Within DFT (r2SCAN), gadolinium niobate (P2/c) is found to have a magnetization M of 0.0 μ_B/atom. Within DFT (r2SCAN), CaCu<sub>3</sub>Pt<sub>4</sub>O<sub>12</sub> (Im-3) is found to have a magnetization M of 0.0 μ_B/atom. Th2S3-type titanium(III) oxide was studied in r2SCAN+U, where its magnetization M equals 0.0 μ_B/atom. Within r2SCAN+U, CaNi<sub>2</sub>O<sub>3</sub>(O<sub>2</sub>) (Pmmn) is found to have a magnetization M of 0.0 μ_B/atom. Within r2SCAN+U, Sr<sub>2</sub>CoO<sub>2</sub>Cl<sub>2</sub> (I4/mmm) is found to have a magnetization M of 0.0 μ_B/atom. Within DFT (r2SCAN), Sr<sub>3</sub>V<sub>2</sub>O<sub>3</sub>S<sub>4</sub> (P6<sub>3</sub>) is found to have a magnetization M of 0.2 μ_B/atom. SrNi4O8 (R-3m) was studied in r2SCAN+U, where its magnetization M equals 0.0 μ_B/atom. Within r2SCAN+U, Ba<sub>2</sub>MoF<sub>8</sub> (C2/m) is found to have a magnetization M of 0.2 μ_B/atom. UNi<sub>4</sub>In (F-43m) was studied in DFT (r2SCAN), where its magnetization M equals 0.0 μ_B/atom. Within DFT (r2SCAN), CuRh(SO<sub>4</sub>)<sub>2</sub> (C2/m) is found to have a magnetization M of 0.0 μ_B/atom. CrSnIrO<sub>6</sub> (P4<sub>2</sub>nm) was studied in r2SCAN+U, where its magnetization M equals 0.1 μ_B/atom. Pt<sub>2</sub>NiGe (I4/mcm) was studied in DFT (r2SCAN), where its magnetization M equals 0.0 μ_B/atom. Within r2SCAN+U, Ga<sub>2</sub>AlVO<sub>6</sub> (C2/c) is found to have a magnetization M of 0.0 μ_B/atom. RuO(SO<sub>4</sub>) (C2/c) was studied in DFT (r2SCAN), where its magnetization M equals 0.0 μ_B/atom. Sc<sub>2</sub>V<sub>4</sub>O<sub>9</sub> (P2/c) was studied in r2SCAN+U, where its magnetization M equals 0.0 μ_B/atom. Within r2SCAN+U, Cs<sub>2</sub>TlVF<sub>6</sub> (R-3m) is found to have a magnetization M of 0.2 μ_B/atom.